Calculated properties

We ran DFT (r2SCAN) on Li4O(O2) in C2/m, monoclinic and found that its ΔE_f is -1.68 eV per atom. We ran DFT (r2SCAN) on Sr5CaRu3H18 in Imm2 and found that its ΔE_f is -0.70 eV per atom. We ran DFT (r2SCAN) on Ga7Al4As11 in P3m1, trigonal and found that its ΔE_f is -0.52 eV per atom. When AlAsO4 in I-4 is calculated with r2SCAN+rVV10, the ΔE_f is -2.18 eV per atom. Experimentally, AlAsO4 (P3121) has a formation enthalpy of -1431.1 kJ/mol (298.15 K). When AuTaSbS5 in C2/m, monoclinic is calculated with r2SCAN+rVV10, the ΔE_f is -0.56 eV per atom. When Cr2RuS5 in P-1 is calculated with r2SCAN+rVV10, the ΔE_f is -0.88 eV per atom. We ran r2SCAN+rVV10 on NiHf2GeTe5 in P-3m1, trigonal and found that its ΔE_f is -0.66 eV per atom. When SnGeC in P-3m1, trigonal is calculated with DFT (r2SCAN), the ΔE_f is 0.18 eV per atom. When antiperovskite Mn3InN in Pm-3m, cubic is calculated with DFT (r2SCAN), the ΔE_f is -0.34 eV per atom. When Ruddlesden-Popper Sr2HfO4 is calculated with DFT (r2SCAN), the ΔE_f is -3.43 eV per atom. We ran DFT (r2SCAN) on MgCo3Zn2 in P3m1, trigonal and found that its ΔE_f is -0.05 eV per atom. When Mg5SiP2 in P21/c, monoclinic is calculated with r2SCAN+rVV10, the ΔE_f is -0.55 eV per atom. We ran r2SCAN+rVV10 on Al4As2Se3 in P1, triclinic and found that its ΔE_f is -0.81 eV per atom. We ran DFT (r2SCAN) on SrZnSb3 in C2/m, monoclinic and found that its ΔE_f is -0.47 eV per atom. When Zn3PtO5 in Pmn21, orthorhombic is calculated with DFT (r2SCAN), the ΔE_f is -1.30 eV per atom. We ran DFT (r2SCAN) on Co2Sn2Ge in P-3m1 and found that its ΔE_f is 0.16 eV per atom. We ran r2SCAN+U on V2SiO6 in C2/c and found that its ΔE_f is -2.52 eV per atom. We ran DFT (r2SCAN) on VRhGe in Pnma, orthorhombic and found that its ΔE_f is -0.53 eV per atom. We ran optB86b-vdW on Ga2GeSi2Te3 in P-3m1, trigonal and found that its ΔE_f is -0.16 eV per atom. When YFeGeSi in Cmcm is calculated with DFT (r2SCAN), the ΔE_f is -0.52 eV per atom. We ran DFT (r2SCAN) on Co2Hf2NbN5 in R-3m and found that its ΔE_f is -0.99 eV per atom. When FeAuSi2 in P4/mmm is calculated with DFT (r2SCAN), the ΔE_f is -0.09 eV per atom. We ran r2SCAN+U+rVV10 on Bi2Fe2O5 in I4/mmm, tetragonal and found that its ΔE_f is -1.24 eV per atom. We ran r2SCAN+rVV10 on Y2ZrGeTe6 in Fdd2, orthorhombic and found that its ΔE_f is -1.12 eV per atom.